Relaxed structures from a DFT study of interstitial B at the 1/2⟨110⟩ 60° dislocation in Ir (Fm-3m)

They can include metastable forms and reference structures, such as a clean host or a free molecule. Learned potentials proposed many of the starting structures, and made any amorphous part.

The defect in the dipole's cell (BIr630), relaxed in PBEsol with the first 414 atoms held:
631
Lattice="41.2196 0 -0.6772 1.2199 26.5685 0.7014 0 0 8.1259" pbc="T T T"
Ir 22.82 5.698 -0.175
Ir 40.429 3.069 -0.131
Ir 37.247 5.254 -0.142
Ir 34.148 7.5 -0.118
Ir 38.822 7.468 -0.115
Ir 29.502 7.641 -0.119
Ir 24.94 7.872 -0.109
Ir 20.484 8.04 -0.073
Ir 35.735 9.694 -0.085
Ir 40.367 9.702 -0.11
Ir 31.114 9.81 -0.072
Ir 26.536 10.019 -0.053
Ir 37.292 11.902 -0.063
Ir 38.824 14.131 -0.053
Ir 41.806 18.627 -0.056
Ir 16.011 7.983 0.024
Ir 21.998 10.23 -0.01
Ir 23.564 12.403 0.025
Ir 17.475 10.246 0.074
Ir 19.005 12.484 0.07
Ir 15.953 14.682 0.139
Ir 20.551 14.695 0.09
Ir 12.946 10.178 0.213
Ir 14.444 12.432 0.158
Ir 11.351 14.57 0.23
Ir 11.497 7.925 0.259
Ir 9.859 12.287 0.304
Ir 8.376 9.992 0.387
Ir 5.27 12.09 0.448
Ir 6.76 14.384 0.36
Ir 3.665 16.476 0.445
Ir 2.274 7.549 0.544
Ir 6.922 7.704 0.468
Ir 3.773 9.811 0.503
Ir 2.172 14.21 0.516
Ir 2.463 0.949 0.604
Ir 3.997 3.19 0.607
Ir 0.762 5.301 0.563
Ir 5.506 5.436 0.586
Ir 0.671 11.952 0.553
Ir 7.292 1.122 0.678
Ir 8.803 3.365 0.669
Ir 10.305 5.602 0.677
Ir 12.145 1.304 0.775
Ir 17.028 1.386 0.948
Ir 13.699 3.519 0.879
Ir 18.641 3.585 1.041
Ir 15.245 5.711 1.092
Ir 38.034 3.048 1.187
Ir 34.88 5.274 1.2
Ir 39.614 5.263 1.228
Ir 25.317 5.599 1.183
Ir 20.22 5.746 1.175
Ir 36.484 7.469 1.239
Ir 41.159 7.496 1.235
Ir 31.819 7.558 1.235
Ir 27.206 7.746 1.238
Ir 18.258 8.008 1.315
Ir 22.705 7.995 1.259
Ir 33.421 9.737 1.276
Ir 38.051 9.682 1.26
Ir 28.818 9.905 1.289
Ir 24.265 10.141 1.319
Ir 39.591 11.913 1.266
Ir 41.104 14.159 1.255
Ir 3.972 20.985 1.343
Ir 2.131 25.277 1.271
Ir 19.733 10.259 1.379
Ir 25.842 12.299 1.363
Ir 21.284 12.469 1.398
Ir 22.851 14.649 1.43
Ir 5.482 23.209 1.39
Ir 6.988 25.452 1.382
Ir 13.752 7.978 1.495
Ir 15.216 10.219 1.49
Ir 16.726 12.467 1.462
Ir 13.652 14.636 1.533
Ir 18.251 14.704 1.465
Ir 15.171 16.891 1.512
Ir 19.802 16.921 1.481
Ir 12.038 19.034 1.535
Ir 16.707 19.131 1.51
Ir 8.789 21.141 1.481
Ir 13.537 21.285 1.504
Ir 18.272 21.353 1.531
Ir 10.291 23.387 1.456
Ir 15.081 23.522 1.514
Ir 11.82 25.629 1.454
Ir 12.154 12.372 1.579
Ir 9.054 14.484 1.645
Ir 10.546 16.768 1.584
Ir 7.398 18.868 1.626
Ir 19.867 23.557 1.579
Ir 16.652 25.742 1.564
Ir 9.222 7.81 1.74
Ir 10.664 10.097 1.656
Ir 7.565 12.187 1.735
Ir 5.95 16.577 1.71
Ir 6.079 9.893 1.807
Ir 4.466 14.286 1.794
Ir 0.049 0.886 1.904
Ir 1.602 3.119 1.934
Ir 3.131 5.362 1.928
Ir 4.603 7.618 1.871
Ir 1.461 9.747 1.895
Ir 2.972 12.011 1.86
Ir 1.386 16.41 1.887
Ir 2.84 18.652 1.851
Ir 4.875 1.031 1.997
Ir 6.399 3.274 1.99
Ir 7.892 5.521 1.958
Ir 9.719 1.218 2.072
Ir 11.224 3.461 2.081
Ir 14.583 1.353 2.225
Ir 19.468 1.397 2.347
Ir 16.165 3.555 2.34
Ir 12.782 5.647 2.277
Ir 21.138 3.581 2.435
Ir 1.477 20.935 2.418
Ir 17.706 5.741 2.507
Ir 22.82 5.698 2.534
Ir 40.429 3.069 2.577
Ir 37.247 5.254 2.567
Ir 34.148 7.5 2.59
Ir 38.822 7.468 2.594
Ir 29.502 7.641 2.589
Ir 24.94 7.872 2.6
Ir 20.484 8.04 2.636
Ir 35.735 9.694 2.624
Ir 40.367 9.702 2.598
Ir 31.114 9.81 2.636
Ir 37.292 11.902 2.645
Ir 16.011 7.983 2.732
Ir 26.536 10.019 2.656
Ir 21.998 10.23 2.698
Ir 23.564 12.403 2.733
Ir 38.824 14.131 2.655
Ir 41.806 18.627 2.653
Ir 3.046 23.114 2.665
Ir 4.559 25.355 2.693
Ir 17.475 10.246 2.783
Ir 19.005 12.484 2.778
Ir 15.953 14.682 2.848
Ir 20.551 14.695 2.799
Ir 17.486 16.921 2.847
Ir 6.395 21.055 2.807
Ir 11.166 21.22 2.848
Ir 7.888 23.301 2.78
Ir 12.688 23.464 2.837
Ir 9.407 25.544 2.772
Ir 12.946 10.178 2.922
Ir 14.444 12.432 2.867
Ir 11.351 14.57 2.938
Ir 12.857 16.839 2.896
Ir 9.711 18.96 2.923
Ir 14.371 19.093 2.871
Ir 19.045 19.142 2.863
Ir 15.905 21.333 2.87
Ir 17.475 23.554 2.904
Ir 14.233 25.7 2.857
Ir 11.497 7.925 2.968
Ir 9.859 12.287 3.013
Ir 8.244 16.68 2.993
Ir 19.07 25.762 2.969
Ir 8.376 9.992 3.096
Ir 6.76 14.384 3.069
Ir 5.106 18.754 3.079
Ir 6.922 7.704 3.177
Ir 3.773 9.811 3.212
Ir 5.27 12.09 3.156
Ir 2.172 14.21 3.225
Ir 3.665 16.476 3.154
Ir 2.463 0.949 3.312
Ir 3.997 3.19 3.316
Ir 0.762 5.301 3.272
Ir 5.506 5.436 3.295
Ir 2.274 7.549 3.253
Ir 0.671 11.952 3.262
Ir 7.292 1.122 3.386
Ir 8.803 3.365 3.377
Ir 10.305 5.602 3.386
Ir 12.145 1.304 3.484
Ir 13.699 3.519 3.587
Ir 17.028 1.386 3.657
Ir 18.641 3.585 3.749
Ir 15.245 5.711 3.801
Ir 38.034 3.048 3.895
Ir 34.88 5.274 3.908
Ir 39.614 5.263 3.937
Ir 25.317 5.599 3.892
Ir 20.22 5.746 3.883
Ir 36.484 7.469 3.947
Ir 41.159 7.496 3.944
Ir 31.819 7.558 3.943
Ir 27.206 7.746 3.947
Ir 18.258 8.008 4.023
Ir 22.705 7.995 3.968
Ir 33.421 9.737 3.985
Ir 38.051 9.682 3.968
Ir 28.818 9.905 3.998
Ir 24.265 10.141 4.028
Ir 39.591 11.913 3.974
Ir 41.104 14.159 3.963
Ir 2.131 25.277 3.98
Ir 19.733 10.259 4.088
Ir 25.842 12.299 4.071
Ir 21.284 12.469 4.106
Ir 22.851 14.649 4.139
Ir 3.972 20.985 4.051
Ir 5.482 23.209 4.098
Ir 6.988 25.452 4.091
Ir 13.752 7.978 4.203
Ir 15.216 10.219 4.199
Ir 16.726 12.467 4.17
Ir 13.652 14.636 4.241
Ir 18.251 14.704 4.174
Ir 15.171 16.891 4.221
Ir 19.802 16.921 4.19
Ir 12.038 19.034 4.244
Ir 16.707 19.132 4.218
Ir 8.789 21.141 4.19
Ir 13.537 21.285 4.213
Ir 18.272 21.353 4.239
Ir 10.291 23.387 4.164
Ir 15.081 23.522 4.222
Ir 11.82 25.629 4.163
Ir 12.154 12.372 4.288
Ir 10.546 16.768 4.292
Ir 7.398 18.868 4.335
Ir 19.867 23.557 4.287
Ir 16.652 25.742 4.273
Ir 9.222 7.81 4.449
Ir 10.664 10.097 4.365
Ir 7.565 12.187 4.444
Ir 9.054 14.484 4.353
Ir 5.95 16.577 4.419
Ir 6.079 9.893 4.516
Ir 4.466 14.286 4.503
Ir 0.049 0.886 4.613
Ir 1.602 3.119 4.642
Ir 3.131 5.362 4.637
Ir 4.603 7.618 4.579
Ir 1.461 9.747 4.604
Ir 2.972 12.011 4.569
Ir 1.386 16.41 4.595
Ir 2.84 18.652 4.56
Ir 4.875 1.031 4.705
Ir 6.399 3.274 4.699
Ir 7.892 5.521 4.667
Ir 9.719 1.218 4.78
Ir 11.224 3.461 4.79
Ir 14.583 1.353 4.933
Ir 16.165 3.555 5.048
Ir 12.782 5.647 4.985
Ir 19.468 1.397 5.056
Ir 21.138 3.581 5.144
Ir 1.477 20.935 5.127
Ir 17.706 5.741 5.216
Ir 22.82 5.698 5.243
Ir 40.429 3.069 5.286
Ir 37.247 5.254 5.275
Ir 34.148 7.5 5.299
Ir 38.822 7.468 5.302
Ir 29.502 7.641 5.298
Ir 24.94 7.872 5.308
Ir 20.484 8.04 5.344
Ir 35.735 9.694 5.333
Ir 40.367 9.702 5.307
Ir 31.114 9.81 5.345
Ir 16.011 7.983 5.441
Ir 26.536 10.019 5.365
Ir 21.998 10.23 5.407
Ir 37.292 11.902 5.354
Ir 23.564 12.403 5.442
Ir 38.824 14.131 5.364
Ir 41.806 18.627 5.361
Ir 3.046 23.114 5.374
Ir 4.559 25.355 5.402
Ir 17.475 10.246 5.492
Ir 19.005 12.484 5.487
Ir 20.551 14.695 5.508
Ir 6.395 21.055 5.516
Ir 7.888 23.301 5.489
Ir 12.688 23.464 5.546
Ir 9.407 25.544 5.481
Ir 12.946 10.178 5.63
Ir 14.444 12.432 5.576
Ir 11.351 14.57 5.647
Ir 15.953 14.682 5.556
Ir 12.857 16.839 5.605
Ir 17.486 16.921 5.556
Ir 9.711 18.96 5.631
Ir 14.371 19.093 5.58
Ir 19.045 19.142 5.572
Ir 11.166 21.22 5.557
Ir 15.905 21.333 5.579
Ir 17.475 23.554 5.613
Ir 14.233 25.7 5.565
Ir 11.497 7.925 5.676
Ir 9.859 12.287 5.722
Ir 8.244 16.68 5.702
Ir 19.07 25.762 5.678
Ir 8.376 9.992 5.804
Ir 6.76 14.384 5.778
Ir 5.106 18.754 5.788
Ir 6.922 7.704 5.885
Ir 3.773 9.811 5.921
Ir 5.27 12.09 5.865
Ir 2.172 14.21 5.933
Ir 3.665 16.476 5.862
Ir 2.463 0.949 6.021
Ir 3.997 3.19 6.024
Ir 0.762 5.301 5.981
Ir 5.506 5.436 6.003
Ir 2.274 7.549 5.961
Ir 0.671 11.952 5.971
Ir 7.292 1.122 6.095
Ir 8.803 3.365 6.086
Ir 10.305 5.602 6.094
Ir 12.145 1.304 6.192
Ir 13.699 3.519 6.296
Ir 17.028 1.386 6.366
Ir 18.641 3.585 6.458
Ir 15.245 5.711 6.509
Ir 38.034 3.048 6.604
Ir 34.88 5.274 6.617
Ir 39.614 5.263 6.645
Ir 25.317 5.599 6.6
Ir 20.22 5.746 6.592
Ir 36.484 7.469 6.656
Ir 41.159 7.496 6.652
Ir 31.819 7.558 6.652
Ir 27.206 7.746 6.655
Ir 18.258 8.008 6.732
Ir 22.705 7.995 6.677
Ir 33.421 9.737 6.694
Ir 38.051 9.682 6.677
Ir 28.818 9.905 6.707
Ir 24.265 10.141 6.737
Ir 39.591 11.913 6.683
Ir 41.104 14.159 6.672
Ir 2.131 25.277 6.689
Ir 19.733 10.259 6.796
Ir 25.842 12.299 6.78
Ir 21.284 12.469 6.815
Ir 22.851 14.649 6.848
Ir 3.972 20.985 6.76
Ir 5.482 23.209 6.807
Ir 6.988 25.452 6.799
Ir 13.752 7.978 6.912
Ir 15.216 10.219 6.908
Ir 16.726 12.467 6.879
Ir 18.251 14.704 6.882
Ir 15.171 16.891 6.929
Ir 19.802 16.921 6.899
Ir 16.707 19.132 6.927
Ir 8.789 21.141 6.899
Ir 13.537 21.285 6.922
Ir 18.272 21.353 6.948
Ir 10.291 23.387 6.873
Ir 15.081 23.522 6.931
Ir 11.82 25.629 6.871
Ir 12.154 12.372 6.997
Ir 13.652 14.636 6.95
Ir 10.546 16.768 7.001
Ir 7.398 18.868 7.043
Ir 12.038 19.034 6.952
Ir 19.867 23.557 6.996
Ir 16.652 25.742 6.982
Ir 10.664 10.097 7.074
Ir 9.054 14.484 7.062
Ir 5.95 16.577 7.128
Ir 9.222 7.81 7.158
Ir 6.079 9.893 7.224
Ir 7.565 12.187 7.153
Ir 4.466 14.286 7.211
Ir 0.049 0.886 7.322
Ir 3.131 5.362 7.346
Ir 4.603 7.618 7.288
Ir 1.461 9.747 7.313
Ir 2.972 12.011 7.277
Ir 1.386 16.41 7.304
Ir 2.84 18.652 7.269
Ir 4.875 1.031 7.414
Ir 1.602 3.119 7.351
Ir 6.399 3.274 7.407
Ir 7.892 5.521 7.376
Ir 9.719 1.218 7.489
Ir 11.224 3.461 7.498
Ir 14.583 1.353 7.642
Ir 12.782 5.647 7.694
Ir 19.468 1.397 7.765
Ir 16.165 3.555 7.757
Ir 1.477 20.935 7.836
Ir 21.138 3.581 7.852
Ir 17.706 5.741 7.925
Ir 3.046 23.114 8.083
Ir 4.559 25.355 8.11
Ir 6.395 21.055 8.225
Ir 7.888 23.301 8.198
Ir 9.407 25.544 8.19
Ir 12.857 16.839 8.313
Ir 17.486 16.921 8.265
Ir 9.711 18.96 8.34
Ir 14.371 19.093 8.289
Ir 19.045 19.142 8.28
Ir 11.166 21.22 8.266
Ir 15.905 21.333 8.287
Ir 12.688 23.464 8.254
Ir 17.475 23.554 8.321
Ir 14.233 25.7 8.274
Ir 8.244 16.68 8.411
Ir 19.07 25.762 8.387
Ir 5.106 18.754 8.497
Ir 34.027 0.875 -0.255
Ir 29.201 1.033 -0.289
Ir 24.337 1.261 -0.311
Ir 38.857 0.861 -0.188
Ir 35.644 3.059 -0.191
Ir 30.857 3.165 -0.22
Ir 26.029 3.375 -0.239
Ir 32.51 5.323 -0.162
Ir 27.738 5.491 -0.17
Ir 40.337 16.379 -0.075
Ir 32.693 11.978 -0.033
Ir 28.116 12.176 -0.007
Ir 34.264 14.151 0.002
Ir 29.704 14.338 0.035
Ir 35.815 16.356 0.024
Ir 25.142 14.567 0.063
Ir 31.278 16.483 0.081
Ir 26.717 16.732 0.107
Ir 22.113 16.889 0.12
Ir 32.835 18.617 0.137
Ir 37.293 18.596 0.092
Ir 28.321 18.889 0.157
Ir 23.704 19.072 0.16
Ir 35.307 20.876 0.218
Ir 30.185 21.034 0.216
Ir 25.366 21.237 0.21
Ir 40.268 20.884 0.278
Ir 36.883 23.036 0.349
Ir 31.906 23.128 0.288
Ir 27.049 23.38 0.273
Ir 28.735 25.499 0.343
Ir 23.892 25.695 0.315
Ir 38.487 25.227 0.434
Ir 33.618 25.272 0.376
Ir 41.798 23.079 0.467
Ir 21.9 1.358 1.023
Ir 31.618 0.937 1.079
Ir 36.442 0.855 1.125
Ir 26.768 1.148 1.056
Ir 33.254 3.098 1.147
Ir 28.449 3.263 1.125
Ir 23.598 3.489 1.105
Ir 30.131 5.395 1.187
Ir 34.993 11.922 1.309
Ir 30.399 12.067 1.334
Ir 36.544 14.129 1.334
Ir 38.076 16.359 1.335
Ir 31.983 14.222 1.374
Ir 27.425 14.459 1.405
Ir 33.55 16.388 1.41
Ir 29.001 16.615 1.449
Ir 39.541 18.619 1.396
Ir 24.42 16.823 1.468
Ir 35.061 18.583 1.473
Ir 30.599 18.749 1.503
Ir 26.019 18.991 1.512
Ir 21.377 19.122 1.512
Ir 32.718 20.91 1.538
Ir 37.822 20.866 1.588
Ir 27.732 21.146 1.561
Ir 22.995 21.307 1.555
Ir 29.466 23.267 1.624
Ir 24.648 23.468 1.616
Ir 21.483 25.75 1.648
Ir 34.423 23.039 1.663
Ir 39.354 23.054 1.746
Ir 31.165 25.378 1.715
Ir 26.309 25.605 1.685
Ir 36.057 25.23 1.751
Ir 40.923 25.249 1.847
Ir 29.195 1.035 2.418
Ir 24.336 1.261 2.397
Ir 34.033 0.881 2.451
Ir 38.859 0.864 2.52
Ir 35.648 3.064 2.518
Ir 30.857 3.165 2.489
Ir 26.029 3.373 2.47
Ir 32.509 5.322 2.547
Ir 27.738 5.491 2.539
Ir 40.337 16.379 2.633
Ir 32.693 11.977 2.676
Ir 28.116 12.177 2.701
Ir 34.264 14.151 2.711
Ir 29.703 14.337 2.744
Ir 35.815 16.356 2.734
Ir 25.141 14.564 2.772
Ir 31.277 16.484 2.785
Ir 26.716 16.732 2.814
Ir 22.113 16.889 2.829
Ir 32.835 18.616 2.838
Ir 37.294 18.592 2.8
Ir 28.319 18.892 2.866
Ir 23.704 19.072 2.868
Ir 35.381 20.879 2.919
Ir 30.091 20.965 2.85
Ir 25.362 21.236 2.914
Ir 20.633 21.345 2.901
Ir 32.033 23.195 2.917
Ir 40.256 20.883 2.986
Ir 27.048 23.375 2.979
Ir 22.254 23.53 2.954
Ir 28.739 25.491 3.048
Ir 23.893 25.695 3.024
Ir 36.91 23.046 3.056
Ir 38.496 25.234 3.142
Ir 33.643 25.287 3.091
Ir 41.792 23.077 3.175
Ir 21.9 1.357 3.732
Ir 31.622 0.938 3.789
Ir 36.447 0.86 3.834
Ir 26.768 1.147 3.764
Ir 28.45 3.26 3.832
Ir 23.597 3.489 3.814
Ir 33.255 3.098 3.855
Ir 30.131 5.395 3.896
Ir 34.993 11.923 4.017
Ir 30.399 12.067 4.042
Ir 36.544 14.128 4.042
Ir 38.076 16.358 4.044
Ir 31.982 14.227 4.083
Ir 27.426 14.462 4.113
Ir 33.55 16.388 4.118
Ir 39.543 18.616 4.105
Ir 29 16.614 4.158
Ir 24.42 16.822 4.177
Ir 35.061 18.587 4.182
Ir 30.596 18.744 4.213
Ir 26.02 18.989 4.222
Ir 21.377 19.122 4.22
Ir 32.961 20.855 4.255
Ir 37.823 20.866 4.3
Ir 27.713 21.134 4.275
Ir 22.998 21.306 4.264
B 31.185 21.975 4.319
Ir 29.409 23.287 4.349
Ir 24.644 23.469 4.324
Ir 34.484 23.069 4.381
Ir 31.171 25.387 4.417
Ir 26.306 25.605 4.394
Ir 21.482 25.75 4.356
Ir 39.346 23.056 4.457
Ir 36.073 25.245 4.463
Ir 40.922 25.248 4.557
Ir 29.195 1.034 5.13
Ir 24.337 1.261 5.105
Ir 34.033 0.881 5.164
Ir 38.858 0.863 5.23
Ir 35.649 3.064 5.227
Ir 30.857 3.164 5.197
Ir 26.03 3.373 5.179
Ir 27.738 5.49 5.247
Ir 32.509 5.322 5.255
Ir 40.337 16.379 5.343
Ir 32.693 11.977 5.384
Ir 28.116 12.177 5.41
Ir 34.264 14.152 5.42
Ir 35.814 16.358 5.441
Ir 29.703 14.337 5.453
Ir 25.14 14.564 5.48
Ir 31.277 16.485 5.498
Ir 26.716 16.731 5.525
Ir 22.114 16.889 5.537
Ir 37.294 18.593 5.51
Ir 32.833 18.619 5.56
Ir 28.317 18.888 5.575
Ir 23.704 19.072 5.576
Ir 35.361 20.88 5.643
Ir 25.363 21.237 5.627
Ir 20.633 21.344 5.608
Ir 40.255 20.884 5.694
Ir 30.066 20.967 5.708
Ir 27.046 23.377 5.693
Ir 22.255 23.53 5.663
Ir 23.893 25.696 5.733
Ir 36.896 23.046 5.774
Ir 32.008 23.21 5.787
Ir 33.643 25.286 5.786
Ir 28.737 25.491 5.761
Ir 41.794 23.077 5.883
Ir 38.492 25.232 5.854
Ir 21.9 1.358 6.44
Ir 31.619 0.936 6.499
Ir 36.44 0.854 6.542
Ir 26.768 1.148 6.472
Ir 28.449 3.263 6.541
Ir 23.598 3.489 6.522
Ir 33.255 3.097 6.564
Ir 30.132 5.395 6.605
Ir 34.994 11.922 6.725
Ir 30.399 12.067 6.751
Ir 36.544 14.129 6.751
Ir 31.983 14.223 6.791
Ir 27.425 14.459 6.822
Ir 33.55 16.39 6.827
Ir 38.076 16.359 6.753
Ir 39.541 18.619 6.815
Ir 29.001 16.613 6.868
Ir 24.42 16.823 6.885
Ir 35.06 18.587 6.893
Ir 30.601 18.745 6.922
Ir 26.018 18.991 6.933
Ir 21.378 19.123 6.929
Ir 32.682 20.912 6.989
Ir 37.813 20.868 7.009
Ir 27.721 21.149 6.997
Ir 22.996 21.307 6.974
Ir 24.648 23.469 7.033
Ir 34.396 23.044 7.086
Ir 29.466 23.271 7.07
Ir 31.168 25.379 7.126
Ir 26.309 25.606 7.104
Ir 21.483 25.75 7.065
Ir 39.351 23.052 7.166
Ir 36.055 25.229 7.174
Ir 40.921 25.248 7.265
Ir 20.633 21.345 8.317
Ir 22.252 23.531 8.372
